Zn₄HgSr [P-6m2] by DFT-r2SCAN → calculated band-gap energy 0.00 eV
Na2AgSb [Cmcm] by DFT-HSE06 → calculated band-gap energy 1.06 eV
CdAg₂SiTe₄ [I-42m] by r2SCAN+rVV10 → calculated band-gap energy 0.66 eV
PbHfS3 [R3c] by G0W0 with spin-orbit coupling → calculated band-gap energy 2.05 eV
half-Heusler ZrFeTe by DFT-HSE06 → calculated band-gap energy 1.79 eV
SnAu₂CdS₄ [P2/c] by DFT-HSE06 → calculated band-gap energy 1.35 eV
B₂OS₂ [Cmc2₁] by DFT-HSE06 → calculated band-gap energy 4.44 eV
TlIn3P4 [P-43m] by DFT-HSE06 → calculated band-gap energy 0.90 eV
Al₄Co₂O₉ [P-3c1] by GW (G₀W₀@r2SCAN) → calculated band-gap energy 3.49 eV
Cu2S [Cmcm] by DFT-HSE06 → calculated band-gap energy 0.91 eV [observed: Cu2S (chalcocite, orthorhombic): band gap = 1.2 eV (direct)]
Cd3Ge2Te3Se2 [R3m] by DD-RSH-CAM with spin-orbit coupling → calculated band-gap energy 1.17 eV
Os₃Ti₃SiP₂ [P-62m] by r2SCAN+rVV10 → calculated band-gap energy 0.00 eV
TaTiCaNaO₆ [P2₁] by DFT-HSE06 → calculated band-gap energy 4.30 eV
BiGeSe3 [R3m] by r2SCAN+rVV10 → calculated band-gap energy 0.00 eV
calcite LuBO₃ [R-3c] by DFT-HSE06 → calculated band-gap energy 6.95 eV
BeCO3 [R-3c] by DFT-HSE06 → calculated band-gap energy 6.58 eV
BiMgNa₃Se [Cc] by DFT-HSE06 → calculated band-gap energy 1.08 eV
Cd₂CuTlSb₂Se₄S₂ [I-42m] by DFT-HSE06 → calculated band-gap energy 1.81 eV
SnBi8Se [Imm2] by r2SCAN+rVV10 → calculated band-gap energy 0.00 eV
HgTl₂Se₂ [Cmc2₁] by DFT-HSE06 → calculated band-gap energy 1.32 eV
ScAl7P8 [P-4m2] by r2SCANh → calculated band-gap energy 2.18 eV
ZrSc₂N₂Se [P-3m1] by DFT-r2SCAN → calculated band-gap energy 0.00 eV
Bi₃LuPbSi₃O₁₃ [P6₃] by DFT-HSE06 → calculated band-gap energy 4.99 eV
Cs₂GeICl₃ [Pnma] by an optimally tuned hybrid with spin-orbit coupling → calculated band-gap energy 4.41 eV
Zr₄MgN₆ [P-1] by DFT-HSE06 → calculated band-gap energy 1.57 eV
tetragonal perovskite RbTaO3 [P4mm] by DD-RSH-CAM with spin-orbit coupling → calculated band-gap energy 4.49 eV
CsRb4SnP3 [P21/c] by DFT-HSE06 → calculated band-gap energy 1.40 eV
TaTiNdO₆ [Pc] by r2SCANh (remark: 4f levels left out) → calculated band-gap energy 4.91 eV
Y₃C₂Cl [P-3m1] by DFT-HSE06 → calculated band-gap energy 0.93 eV
AlZnPd₂ [Fm-3m] by DFT-r2SCAN → calculated band-gap energy 0.00 eV
CoFeGe₂ [P2₁] by DFT-r2SCAN → calculated band-gap energy 0.00 eV
W₇Sc₈Gd₈TeO₄₈ [P1] by DFT-HSE06 → calculated band-gap energy 4.82 eV